With the study of doping limits (r2SCAN, against HSE06's band edges), we obtain for sodium germanate (Na₂GeO₃) [Cmc2₁, No. 36] a n-type doping limit below the conduction-band bottom of -0.40 eV and a p-type doping limit above the valence-band top of 0.80 eV. Calculations on a neutral O vacancy (VO) in SrGaIrO₆ [P312, No. 149] with DFT-r2SCAN yield a change of the net moment by a vacancy of 0.29 μB. Calculations on PrCoSb₂ [P4/nmm, No. 129] with DFT-r2SCAN yield a formation energy of -0.7 eV per atom. Calculations on BaSn₂Bi [Cm, No. 8] with r2SCAN+rVV10 yield a mean energy of a set of vacancies of 0.51 eV. With DFT-r2SCAN, we obtain for Y₄MgPd [F4̄3m, No. 216] (remark: the magnetic order is undecided) a largest atomic moment of 0.06 μB, a magnetisation of 0.04 T and a size of the spin polarisation at Fermi level of 20 %. Calculations on Mn3Ge5 [P-4n2] with DFT-r2SCAN yield a bulk modulus of 69 GPa. Calculations on Ba₂Ag₂Te₃ [C2/m, No. 12] with r2SCAN+rVV10 yield a volume of 33 Å³ per atom. With DFT-r2SCAN, we obtain for Zn₂TaN₃ [Cmc2₁, No. 36] a binding energy of a hydrogen-like acceptor of 193.5 meV, an orbital radius of a hydrogen-like acceptor of 3.1 Å, a binding energy of a hydrogen-like donor of 91.5 meV, an orbital radius of a hydrogen-like donor of 6.4 Å and a static permittivity that screens a point charge of 12.1. Calculations on Ba₃CdGa [Cmcm, No. 63] with r2SCAN+rVV10 yield a density of 4.63 g/cm³, an energy above competing phases of 43 meV/atom, a cohesive energy of 2.52 eV/atom and a states at Fermi level of 0.80 per eV per atom. With DFT-HSE06, we obtain for Ba₅Nb₂O₉(O₂) [C2/c, No. 15] a calculated band gap of 4.2 eV. Calculations on the (110) surface of Ho3CBi [Pm-3m] with r2SCAN+rVV10 yield a work function of 3.0 eV. With r2SCAN+rVV10, we obtain for marcasite FeTe2 [Pnnm] a density of 8.23 g/cm³ and a cohesive energy of 3.41 eV/atom. When it is measured, the density is 8.094 g/cm³ (300 K) and the cohesive energy is 3.02 eV per atom (atomization enthalpy at 298 K, from formation enthalpy).